Simulation summary

According to r2SCAN+rVV10, a freestanding (010)-oriented Hf<sub>0.5</sub>Zr<sub>0.5</sub>O<sub>2</sub> thin film 6 cation layers thick, cut from the ferroelectric orthorhombic Pca2_1 phase (polar axis along c, alternating Hf and Zr planes, 3 H<sub>2</sub>O adsorbed per 27 Å² surface cell on each side) (remark: not checked against measurements) has a polar displacement in the film's middle as a share of the bulk's (along the bulk's direction) of 104 %, a polar displacement of the cations relative to the anions in the film's middle (in-plane magnitude) of 0.300 Å and a polar displacement of the cations relative to the anions in the film's middle (out-of-plane magnitude) of 0.000 Å.
At the r2SCAN+rVV10 level, a freestanding (011)-oriented ZrO<sub>2</sub> thin film 4 cation layers thick, cut from the ferroelectric orthorhombic Pca2_1 phase (polar direction c, 38 Å² surface cell with 1 F⁻ attached to the positive face and 1 O exchanged for F on the negative face) (remark: not checked against measurements) shows a polar displacement in the film's middle as a share of the bulk's (along the bulk's direction) of 93 %, a polar displacement of the cations relative to the anions in the film's middle (in-plane magnitude) of 0.219 Å and a polar displacement of the cations relative to the anions in the film's middle (toward the positive face) of 0.163 Å.
At the r2SCAN+rVV10 level, a freestanding (001)-oriented HfO<sub>2</sub> thin film 2 cation layers thick, cut from the ferroelectric orthorhombic Pca2_1 phase (polarization along c, 1 OH⁻ adsorbed on the positive surface and 1 H⁺ on the negative surface per 26 Å² cell) (remark: not checked against measurements) shows a polar displacement in the film's middle as a share of the bulk's (along the bulk's direction) of 115 %, a polar displacement of the cations relative to the anions in the film's middle (in-plane magnitude) of 0.063 Å and a polar displacement of the cations relative to the anions in the film's middle (toward the positive face) of 0.331 Å.